DFT results

Al₆AsSb₅ [P3m1], with the lattice vectors of Ga₆AsSb₅; HISS; calculated direct band gap 1.451 eV
NbMoTe₄ [P6̄m2]; rVV10; calculated Eg 0.00 eV
La₃ZnCdSn₂ [Imm2]; GGA-PBEsol; N(E) within ~0.4 eV of EF 0.901 states/eV per atom; G_VRH 25.89 GPa; VRH-averaged elastic modulus E 67.35 GPa; max. Γ phonon freq. (computed cell) 211.9 1/cm; Voigt-Reuss-Hill Poisson ratio ν_VRH 0.301; aggregate compressional wave velocity VP 3.623 km s⁻¹
KAgO₂ [C2/m]; PBEsol+D3 (remark: doubtful: it relaxed to a cell whose proportions differ from the given one's by over 8%); bulk modulus 52 GPa
Ta₂VN₃ [Amm2]; HSE; N(E) within ~0.2 eV of EF 0.043 states/eV per atom
Nb5Fe [P4/mmm], +0.8% biaxial strain in the (001) plane; TASK; N(E) within ~0.2 eV of EF 0.961 states/eV per atom; spin polarization near the Fermi level 10.19 %; maximum atom-resolved spin moment 2.622 μ_B
CaMgPtGe₂ [I4̄m2]; GGA-PBEsol (remark: without LO-TO splitting); highest Γ-point phonon frequency 298 1/cm
CaAuSi [Pmma]; rSCAN (remark: doubtful); N(E) within ~0.2 eV of EF 0.274 states/eV per atom